* otherwise H-terminated Si(001)-2×1, band of the antisymmetric deformation of SiH3 bonded to Si (mixed with the antisymmetric deformation of SiH3 bonded to Ge; 2 modes per cell) at the reacting site after the step Si2H6(g) → SiH3* + SiH3* (at neighbouring atoms of two dimers in one row (bare Si and bare Ge)), 2.4 nm² cell: PBEsol (remark: the product may have lower forms) harmonic wavenumber (intensity-weighted mean) 891 cm-1
* AlN(10-10) surface with each top-layer Al capped by one NH2 and each top-layer N by one H, band of the rock of CH3 bonded to Si (the highest in wavenumber of 3 such; 3 modes per cell) at the reacting site after the step N-H* + SiMe3(NMe2) → N-SiMe3* + HNMe2, 0.9 nm² cell: rev-vdW-DF2 (remark: the product may have lower forms) harmonic wavenumber (intensity-weighted mean) 819 cm-1
* hydroxylated α-cristobalite SiO2(101) (single silanols, 4.9 OH/nm²), band of the rock of SiH2 bonded to I and O (mixed with the twist of SiH2 bonded to I and O; skeletal bend at SiH2 bonded to I and O; one mode per cell) at the reacting site after the step O-H* + SiH2I2 → O-SiH2I* + HI, 1.6 nm² cell: PBEsol (remark: such values missed their lab check in r2SCAN+rVV10; the product may have lower forms) harmonic wavenumber 547 cm-1
* gaseous CrS2⁻, quartet, anion of: chromium disulfide: ωB97X-D3(BJ) harmonic wavenumber (mode 1 of 3 in ascending order) 13 cm-1, harmonic wavenumber (mode 2 of 3 in ascending order) 420 cm-1, harmonic wavenumber (mode 3 of 3 in ascending order) 591 cm-1
* baddeleyite-type HfO2, hydrogen at an interstitial site adjacent to tin at the hafnium position, charge +1, C1 symmetry, local vibrational mode: the 2nd highest of 2, a bend or wag of H across its bond to O: r2SCAN harmonic wavenumber 986 cm-1, harmonic wavenumber (¹⁸O in place of ¹⁶O at an O 0.98 Å from the defect's H) 983 cm-1
* gaseous PtI2, name: platinum diiodide: ωB97X-D3(BJ) harmonic wavenumber (mode 1 of 4 in ascending order) 27 cm-1, harmonic wavenumber (mode 2 of 4 in ascending order) 28 cm-1, harmonic wavenumber (mode 3 of 4 in ascending order) 195 cm-1, harmonic wavenumber (mode 4 of 4 in ascending order) 264 cm-1
* β-Si3N4(0001) with NH2 and NH coverages of 6.0 and 6.0 nm⁻², band of the symmetric N-H stretch of weakly hydrogen-bonded NH2 bonded to Si (3 modes per cell) at the reacting site after the step N-H* + SiMe3(NMe2) → N-SiMe2(NMe2)* + CH4, 1.5 nm² cell: PBEsol (remark: such values missed their lab check in r2SCAN+rVV10; the product may have lower forms) harmonic wavenumber (intensity-weighted mean) 3363 cm-1
* gaseous WSF2, name: difluorosulfidotungsten: ωB97X-D3(BJ) harmonic wavenumber (mode 1 of 6 in ascending order) 129 cm-1, harmonic wavenumber (mode 2 of 6 in ascending order) 173 cm-1, harmonic wavenumber (mode 3 of 6 in ascending order) 186 cm-1, harmonic wavenumber (mode 4 of 6 in ascending order) 616 cm-1, harmonic wavenumber (mode 5 of 6 in ascending order) 669 cm-1, harmonic wavenumber (mode 6 of 6 in ascending order) 723 cm-1
* (2×1)-reconstructed Si0.5Ge0.5(100) surface with each dimer atom capped by a single H, band of the rock of CH3 bonded to N (the 2nd highest in wavenumber of 3 such; 3 modes per cell) at the reacting site after the step Si-H* + Hf(NMe2)4 → Si-Hf(NMe2)3* + HNMe2, 1.2 nm² cell: rev-vdW-DF2 (remark: one random arrangement of the alloy; the product may have lower forms) harmonic wavenumber (intensity-weighted mean) 1112 cm-1
* cubic (zinc-blende) ZnS(110) with H2S adsorbed two-thirds molecularly and one-third dissociatively as SH and H, at one molecule per surface Zn site, band of the S-H stretch of SH2 bonded to Zn (the 5th highest in wavenumber of 6 such; one mode per cell), 1.2 nm² cell: r2SCAN+rVV10 harmonic wavenumber 2259 cm-1, anharmonic wavenumber (Morse estimate) 2079 cm-1, harmonic wavenumber with D in place of H 1624 cm-1
* gaseous Sn(O)H⁻, singlet, anion of: hydridooxotin: ωB97X-D3(BJ) harmonic wavenumber (mode 1 of 3 in ascending order) 614 cm-1, harmonic wavenumber (mode 2 of 3 in ascending order) 764 cm-1, harmonic wavenumber (mode 3 of 3 in ascending order) 1372 cm-1
* gaseous Ag(CO)⁻, singlet, in loosely held pieces, anion of: carbonylsilver: ωB97X-D3(BJ) harmonic wavenumber (mode 1 of 3 in ascending order) 26 cm-1, harmonic wavenumber (mode 2 of 3 in ascending order) 120 cm-1, harmonic wavenumber (mode 3 of 3 in ascending order) 2192 cm-1
* diamond (C), hydrogen at an interstitial site adjacent to a carbon interstitial, charge +1, Cs symmetry, local vibrational mode: the highest of 6 found about its light atoms, mainly a stretch of C-H: r2SCAN harmonic wavenumber 3797 cm-1, harmonic wavenumber (D in place of the defect's H) 2772 cm-1, harmonic wavenumber (¹³C in place of ¹²C at the defect's C) 3788 cm-1
* 4H-SiC (space group P63mc), S on C's site next to interstitial H, 4H polytype, charge +1, Cs symmetry, local vibrational mode: the 2nd highest of 3: r2SCAN harmonic wavenumber 1432 cm-1, harmonic wavenumber (D in place of the defect's H) 1057 cm-1
* beta-Ga2O3 (space group C2/m), interstitial N, charge -1, at a 3-fold site of O, Cs symmetry, local vibrational mode: the only one, mainly a stretch of O-N: r2SCAN (remark: its lab check passed, but had no case like this) harmonic wavenumber 1024 cm-1, harmonic wavenumber (¹⁵N in place of ¹⁴N at the defect's N) 1010 cm-1, harmonic wavenumber (¹⁸O in place of ¹⁶O at an O 1.43 Å from the defect's N) 993 cm-1
* hydroxylated α-Al2O3(0001), with 15.3 bridging OH per nm², band of the Mo-O stretch of O bonded to Al and Mo (mixed with the bend of OH bonded to Mo; one mode per cell) at the reacting site after the step O-MoF5* + H2O → O-MoF4(OH)* + HF (earlier: MoF6 binds at O-H and loses F as HF), 1.4 nm² cell: PBEsol (remark: such values missed their lab check in r2SCAN+rVV10; the product may have lower forms) harmonic wavenumber 871 cm-1
* GaAs, hydrogen at an interstitial site adjacent to carbon at the arsenic position, charge 0, C3v symmetry, local vibrational mode: the 3rd highest of 4, 2-fold degenerate: PBEsol at r2SCAN's lattice harmonic wavenumber (64-site cell, one k-point) 550 cm-1
* bare (111)-oriented Cu, gain peak (mostly the C-H stretch of CH bonded to two C) in the infrared difference spectrum (after less before, reacting groups only, field normal to the surface, 20 cm-1 line width) of the step aniline → NHPh* + H* (aniline dissociates at a bond to H), 0.9 nm² cell: r2SCAN+rVV10 (remark: such values missed their lab check in r2SCAN+rVV10; the product may have lower forms) harmonic wavenumber 3183 cm-1
* ZnO, oxygen interstitial, charge 0, C1 but nearly Cs symmetry, local vibrational mode: the 3rd highest of 4, an asymmetric Zn-O-Zn stretch: PBEsol at r2SCAN's lattice (remark: its lab check passed, but had no case like this; may lie within the host's longitudinal optical band) harmonic wavenumber 580 cm-1
* gaseous RhHF2⁺, quartet, cation of: difluorohydridorhodium: ωB97X-D3(BJ) harmonic wavenumber (mode 1 of 6 in ascending order) 121 cm-1, harmonic wavenumber (mode 2 of 6 in ascending order) 169 cm-1, harmonic wavenumber (mode 3 of 6 in ascending order) 716 cm-1, harmonic wavenumber (mode 4 of 6 in ascending order) 732 cm-1, harmonic wavenumber (mode 5 of 6 in ascending order) 817 cm-1, harmonic wavenumber (mode 6 of 6 in ascending order) 2206 cm-1
* a-InGaZnO4 with 6.9 surface OH sites per nm², band of the Ga-O stretch of OH bonded to Ga (mixed with the bend of OH bonded to two Zn; the lower in wavenumber of 2 such; one mode per cell), 1.2 nm² cell: r2SCAN+rVV10 (remark: such values missed their lab check in r2SCAN+rVV10; one small patch, and a learned potential made the glass) harmonic wavenumber 633 cm-1
* gaseous PI2, name: phosphorus diiodide: ωB97X-D3(BJ) harmonic wavenumber (mode 1 of 3 in ascending order) 97 cm-1, harmonic wavenumber (mode 2 of 3 in ascending order) 375 cm-1, harmonic wavenumber (mode 3 of 3 in ascending order) 389 cm-1
* gaseous SbO2Br, name: bromodioxoantimony: ωB97X-D3(BJ) harmonic wavenumber (mode 1 of 6 in ascending order) 148 cm-1, harmonic wavenumber (mode 2 of 6 in ascending order) 163 cm-1, harmonic wavenumber (mode 3 of 6 in ascending order) 206 cm-1, harmonic wavenumber (mode 4 of 6 in ascending order) 291 cm-1, harmonic wavenumber (mode 5 of 6 in ascending order) 870 cm-1, harmonic wavenumber (mode 6 of 6 in ascending order) 928 cm-1
* cubic BAs (space group F-43m), hydrogen at an interstitial site adjacent to hydrogen at an interstitial site, charge 0, C3v symmetry, local vibrational mode: the highest of 6, mainly a stretch of B-H: PBEsol at r2SCAN's lattice (remark: the cell may be too small) harmonic wavenumber (64-site cell, one k-point) 2453 cm-1